{"formula": "Mn₄YBaP₄", "sg": "P4/mmm, tetragonal", "xc": "PBEsol", "density of states within about 0.4 eV of the Fermi energy [states/eV per atom]": 0.699, "spin polarization near the Fermi level [%]": -26.74, "largest local spin magnetic moment μ_spin [Bohr magnetons]": 1.408}
{"formula": "In₃Pt₁₂Ta", "sg": "P4/mmm, tetragonal", "case": "Zn(In) defect (site 1 of 2), on 1 of 6 sublattice sites", "xc": "HSE06", "density of states within about 0.4 eV of the Fermi energy [states/eV per atom]": 0.429}
{"formula": "Al₃Ca₂Si₄", "sg": "P2₁, monoclinic", "case": "La(Ca) defect (site 1 of 2), on 1 of 8 sublattice sites", "xc": "PBEsol", "density of states within about 0.4 eV of the Fermi energy [states/eV per atom]": 0.399}
{"formula": "LaYAl2", "sg": "Fm-3m", "case": "neutral Y-on-La antisite, 32-atom cell", "xc": "PBEsol", "density of states within about 0.4 eV of the Fermi energy [states/eV per atom]": 0.479}
{"formula": "IrLi₄O₅", "sg": "I4/m, tetragonal", "case": "F(O) defect (next to 1 Ir and 5 Li), with 6.67% fluorine", "xc": "r2SCAN", "remark": "doubtful: the average over energy may be far from the value at the Fermi level itself, and can even change the other way", "density of states within about 0.4 eV of the Fermi energy [states/eV per atom]": 0.478}
{"formula": "RhMg₄Ca", "sg": "Pmma, orthorhombic", "case": "Mg(Rh)[0] defect, 24-atom supercell", "xc": "r2SCAN", "density of states within about 0.4 eV of the Fermi energy [states/eV per atom]": 0.521}
{"formula": "Pd₄HfScSi₂", "sg": "Amm2, orthorhombic", "case": "As(Si) defect (next to 6 Pd and 3 Sc), on 1 of 8 sublattice sites", "xc": "SOGGA", "density of states within about 0.4 eV of the Fermi energy [states/eV per atom]": 0.465}
{"formula": "corundum-type vanadium sesquioxide", "case": "Mn(V) defect, with 25% manganese", "xc": "r2SCAN", "density of states within about 0.4 eV of the Fermi energy [states/eV per atom]": 0.510, "spin polarization near the Fermi level [%]": 99.96, "cell spin magnetic moment [Bohr magnetons]": 10, "largest local spin magnetic moment μ_spin [Bohr magnetons]": 4.039}
{"formula": "InTi₂S", "sg": "R3m, rhombohedral", "xc": "TM", "density of states within about 0.4 eV of the Fermi energy [states/eV per atom]": 0.721}
{"formula": "HfPdSn", "sg": "P63mc", "case": "Sc substituting for Hf, 1 in 12", "xc": "HSE06", "density of states within about 0.4 eV of the Fermi energy [states/eV per atom]": 0.124}
{"formula": "CoMg", "sg": "Fd-3m, cubic", "xc": "r2SCAN+rVV10", "density of states within about 0.4 eV of the Fermi energy [states/eV per atom]": 0.808, "spin polarization near the Fermi level [%]": -56.74, "largest local spin magnetic moment μ_spin [Bohr magnetons]": 1.982}
{"formula": "L21 AlCo₂Nb", "case": "Ir(Co) defect, on 1 of 16 sublattice sites", "xc": "HSE06", "density of states within about 0.4 eV of the Fermi energy [states/eV per atom]": 0.174, "spin polarization near the Fermi level [%]": 59.10, "cell spin magnetic moment [Bohr magnetons]": 16, "largest local spin magnetic moment μ_spin [Bohr magnetons]": 1.472}